According to r2SCAN, TaNb5Ga2N2 (Amm2, #38) has a ΔE_f of -0.8 eV atom⁻¹.
At the PBEsol level, MgZn3Cd2S4Se2 (P1, #1) shows a ΔE_f of -0.8 eV atom⁻¹.
According to LDA, CsAuS2 (P4/mbm, #127) (remark: doubtful: it includes the strain energy of another functional's geometry) has a ΔE_f of -0.7 eV atom⁻¹.
According to HSE06, BaMgPdAl (R3m, #160) (remark: doubtful: it includes the strain energy of another functional's geometry) has a ΔE_f of -0.5 eV atom⁻¹.
According to PET-OMat-S (machine-learned potential), Cd5Hg3Te8 (P-4, #81) has a ΔE_f of -0.3 eV atom⁻¹.
According to r2SCAN, FeNi6 (R-3, #148) has a ΔE_f of 0.0 eV atom⁻¹.
According to r2SCAN+rVV10, Ba3W2O9 (R-3c, #167) has a ΔE_f of -3.0 eV atom⁻¹.
At the r2SCAN+rVV10 level, InSnCrF6 (P3) (remark: doubtful) shows a ΔE_f of -2.6 eV atom⁻¹.
According to MS-B86bl, MgAl2B6 (P6/mmm, #191) (remark: doubtful: it includes the strain energy of another functional's geometry) has a ΔE_f of -0.1 eV atom⁻¹.
According to HSE06, FeSi2 (Cmce) has a ΔE_f of -0.1 eV atom⁻¹. In the lab, FeSi2 (Cmce) shows a formation enthalpy of -81.6 kJ/mol (298 K).
At the PBEsol level, a nanosheet of TaMoSe4 (Cm, #8) (1L) (remark: doubtful: it includes the strain energy of another functional's geometry) shows a ΔE_f of -0.8 eV atom⁻¹.
According to r2SCAN+D4+SOC, CsHg2GaTe4 (I222) (remark: doubtful: it includes the strain energy of another functional's geometry) has a ΔE_f of -0.5 eV atom⁻¹.
At the r2SCAN level, Co2PdNi6 (C2/m) (remark: doubtful: it includes the strain energy of another functional's geometry) shows a ΔE_f of 0.0 eV atom⁻¹.
According to PET-OMat-S (machine-learned potential), CuAl2Se4 (I-42m) has a ΔE_f of -0.6 eV atom⁻¹.
According to r2SCAN, Mg4Cu5Zn (P4/mmm, #123) has a ΔE_f of -0.1 eV atom⁻¹.
According to r2SCAN, Ag3Au5Ga6 (Amm2, #38) has a ΔE_f of 0.0 eV atom⁻¹.
According to HSE06, NiGaO3 (R-3, #148) (remark: doubtful: it includes the strain energy of another functional's geometry) has a ΔE_f of -1.4 eV atom⁻¹.
According to r2SCAN, La3Fe2N3P2 (I4/mmm) has a ΔE_f of -1.3 eV atom⁻¹.
According to PET-MAD-S 1.6 (machine-learned potential), CsAcCl4 (Fd-3m, #227) has a ΔE_f of -2.6 eV atom⁻¹.
According to PBEsol, TiFeAs (P-62m, #189) has a ΔE_f of -0.8 eV atom⁻¹.
According to rVV10, a nanosheet of Mo2S3Te (P2/m, #10) (1L) has a ΔE_f of -0.7 eV atom⁻¹.
At the vdW-DF2 level, TaSe2 (tantalum(IV) selenide) (R-3m, #166) shows a ΔE_f of -0.7 eV atom⁻¹.
At the HSE06 level, PtNiCu6 (C2/m, #12) (remark: doubtful: it includes the strain energy of another functional's geometry) shows a ΔE_f of 0.0 eV atom⁻¹.
At the PBEsol level, TiCoAl (I4mm, #107) shows a ΔE_f of -0.5 eV atom⁻¹.
According to r2SCAN, Cs8Rb2KNaAs4 (Imm2, #44) (remark: doubtful: it includes the strain energy of another functional's geometry) has a ΔE_f of -0.4 eV atom⁻¹.
At the PBEsol level, RbAuSeS2 (C2/c) shows a ΔE_f of -0.5 eV atom⁻¹.
According to rVV10, CaAuSb (P6_3mc, #186) (remark: doubtful: it includes the strain energy of another functional's geometry) has a ΔE_f of -0.8 eV atom⁻¹.
At the LDA level, AuCoS2 (P2/c) (remark: doubtful: it includes the strain energy of another functional's geometry) shows a ΔE_f of -0.4 eV atom⁻¹.
According to MS-PBEl, TiSTe (R-3m) (remark: doubtful: it includes the strain energy of another functional's geometry) has a ΔE_f of -1.0 eV atom⁻¹.
According to LDA, Ge2TeS6 (C2/m) (remark: doubtful: it includes the strain energy of another functional's geometry) has a ΔE_f of -0.2 eV atom⁻¹.
At the MACE-MPA-0 (machine-learned potential) level, Hf3Zr3CoAlIn (P-6, #174) shows a ΔE_f of -0.3 eV atom⁻¹.
According to PET-MAD-S 1.6 (machine-learned potential), SrCaF2 (R-3m, #166) has a ΔE_f of -3.1 eV atom⁻¹.